- one CO molecule on free-standing monolayer h-BN with a ten-atom hole (two fused rings) whose 8 rim atoms each carry one H, the relaxed defect's two sides differ, and one is called the upper: transition-state theory on RPBE-D3(0) on r²SCAN+rVV10 geometries (remark: not checked against measurements; rough, by a factor of ten or more; no tunnelling) log10 of the rate of crossing the barrier through the sheet in s⁻¹ (per opening, from the gas at 1 bar, 25 °C) 6.0, log10 of the rate of crossing the barrier through the sheet in s⁻¹ (per opening, from the gas at 1 bar, 400 °C) 6.2